Simulation summary

## [Ti(C₆H₅O)(OH)₃(H₂O)]⁰(aq), distorted trigonal bipyramidal, singlet, ligand bound by 1 phenolic O; ligand, in any protonation state: phenolate
B3LYP-D4/C-PCM with no outer waters results
oxygen–hydrogen bond length for the most positive hydrogen: 0.971 Å
vibrational zero-point energy: 411.4 kJ/mol
CN(Ti): 5

## aqueous species Zn(C₆H₄NO₂)(H₂O)₄⁺, octahedral, singlet, ligand bound by 1 carboxyl O and 1 ring N; ligand, in any protonation state: picolinate
B3LYP-D4/C-PCM with no outer waters results
oxygen–hydrogen bond length for the most positive hydrogen: 0.971 Å
vibrational zero-point energy: 499.2 kJ/mol
CN(Zn): 6

## [Hf(C₂H₆O₇P₂)(H₂O)₆]²⁺(aq), square antiprismatic, singlet, ligand bound by 2 phosphoryl O, protonated at alcohol O and phosphoryl O ×2; ligand, in any protonation state: 1-hydroxyethane-1,1-diphosphonate
B3LYP-D4/C-PCM with no outer waters results
oxygen–hydrogen bond length for the most positive hydrogen: 0.972 Å
vibrational zero-point energy: 682.5 kJ/mol
CN(Hf): 8

## aqueous [Bi(H3SiO4)(H2O)7]²⁺, dodecahedral, singlet, ligand bound by 1 O, protonated at O ×3; ligand, in any protonation state: silicate
B3LYP-D4/C-PCM with no outer waters results
oxygen–hydrogen bond length for the most positive hydrogen: 0.972 Å
vibrational zero-point energy: 567.6 kJ/mol
CN(Bi): 8

## aqueous species Cu(C₃H₄N₂)(OH)(H₂O)₃⁺, square pyramidal, doublet, ligand bound by 1 ring N, protonated at ring N; ligand, in any protonation state: pyrazole
B3LYP-D4/C-PCM with no outer waters results
oxygen–hydrogen bond length for the most positive hydrogen: 0.972 Å
vibrational zero-point energy: 419.1 kJ/mol
CN(Cu): 5

## aqueous species Cr(SO₄)(H₂O)₅⁺, octahedral, quartet, ligand bound by 1 sulfuryl O; ligand, in any protonation state: sulfate
B3LYP-D4/C-PCM with no outer waters results
oxygen–hydrogen bond length for the most positive hydrogen: 0.974 Å
vibrational zero-point energy: 380.9 kJ/mol
CN(Cr): 6

## [Hf(C₄H₃O₆)(OH)₂(H₂O)]⁻ anion in water, distorted octahedral, singlet, ligand bound by 1 alcohol O and 2 carboxyl O, protonated at alcohol O; ligand, in any protonation state: L-tartrate
B3LYP-D4/C-PCM with no outer waters results
oxygen–hydrogen bond length for the most positive hydrogen: 0.972 Å
vibrational zero-point energy: 334.0 kJ/mol
CN(Hf): 6

## [RuO(O₂)(OH)₂(H₂O)]⁰(aq), trigonal bipyramidal, triplet, ligand bound by 1 O; ligand, in any protonation state: peroxide
B3LYP-D4/C-PCM with no outer waters results
remark: a ligand is largely a radical, so the oxidation state is only formal
oxygen–hydrogen bond length for the most positive hydrogen: 0.974 Å
vibrational zero-point energy: 162.7 kJ/mol
CN(Ru): 5

## [ZrCl₃(OH)₂(H₂O)]⁻ anion in water, six-coordinate octahedral, total spin 0
B3LYP-D4/C-PCM with no outer waters results
oxygen–hydrogen bond length for the most positive hydrogen: 0.971 Å
vibrational zero-point energy: 133.4 kJ/mol
CN(Zr): 6

## aqueous species In(CH₂N₅)(CH₃N₅)(OH)(H₂O)₃⁺, octahedral, singlet, ligand bound by 2 ring N, protonated at ring N; ligand, in any protonation state: 5-aminotetrazolate
B3LYP-D4/C-PCM with no outer waters results
oxygen–hydrogen bond length for the most positive hydrogen: 0.973 Å
vibrational zero-point energy: 542.5 kJ/mol
CN(In): 6

## [Ru(CH₃S)(H₂O)₅]²⁺(aq), octahedral, doublet, ligand bound by 1 thiol S; ligand, in any protonation state: methanethiolate
B3LYP-D4/C-PCM with no outer waters results
oxygen–hydrogen bond length for the most positive hydrogen: 0.973 Å
vibrational zero-point energy: 438.7 kJ/mol
CN(Ru): 6

## [Ge(C₂O₄)₂(H₂O)₂]⁰(aq), octahedral, singlet, ligand bound by 4 carboxyl O; ligand, in any protonation state: oxalate
B3LYP-D4/C-PCM with no outer waters results
oxygen–hydrogen bond length for the most positive hydrogen: 0.977 Å
vibrational zero-point energy: 278.4 kJ/mol
CN(Ge): 6